compound & symmetry & case & functional & remark & result \\
\hline
orthorhombic AlHg₂ & Cmmm, No. 65 & - & HSE06 & - & density of states within about 0.2 eV of the Fermi energy 0.361 states/eV per atom \\
rhombohedral AlGa₂BN₄ & R3m, No. 160 & - & PET-OMAD-S (machine-learned potential) & - & G_VRH 87.69 GPa; polycrystalline Young's modulus (Hill) 231.0 GPa; c11 307.5 GPa; c12 196.9 GPa; c13 99.00 GPa; c33 501.1 GPa \\
tetragonal Cd₂MgS₂Se & I4̄m2, No. 119 & - & PBEsol & - & c33 65.50 GPa; c44 24.82 GPa; νH 0.365; longitudinal wave speed cL in a polycrystal 4.289 km/s; transverse sound velocity vt of the polycrystalline aggregate 1.975 km/s; elastic Debye temperature θD 226.3 K \\
CdHg3F8 & Pm & - & r2SCAN & - & average high-frequency dielectric constant 3.520; long-wavelength index of refraction (isotropic average) 1.876 \\
AuPS2 & Pm & +2% biaxial strain in the (100) plane & r2SCAN+D3(BJ) & - & cell volume per atom 22.4 A^3/atom \\
cubic PdK₂H₆ & Fm3̄m, No. 225 & - & MS1 & - & ΔEf -0.32 eV/atom \\
rhombohedral Si₂GeSn & R3m, No. 160 & +2.4% biaxial strain in the (0001) plane & HSE12s & - & computed bandgap 0.25 eV \\
tetragonal MoZr₄ & I4/m, No. 87 & - & PBEsol & - & cell volume per atom 20.6 A^3/atom \\
hexagonal MoVSe₄ & P6̄m2, No. 187 & - & LDA & doubtful & ΔEf -0.73 eV/atom \\
monoclinic AgCuLiCsBr₄ & C2, No. 5 & - & HSE06 & - & average distance from Cu to its 3 nearest neighbors 2.463 Å; average distance from Ag to its 3 nearest neighbors 2.625 Å \\
tetragonal In₆Ir & P4/mmm, No. 123 & -1% biaxial strain in the (001) plane & r2SCAN+D3(BJ) & - & cell volume per atom 23.4 A^3/atom \\
cubic InCu₄La & F4̄3m, No. 216 & +2% biaxial strain in the (001) plane & r2SCAN & - & elastic strain energy 4.993 meV per atom; average in-plane stress (tensile positive) 2.290 GPa \\